Nb10MoW (space group C2/m)
functional: WC
remark: doubtful: it includes the strain energy of another functional's geometry
formation energy referenced to the P-3m1 phases of Nb5Mo and Nb5W: -0.425 meV atom⁻¹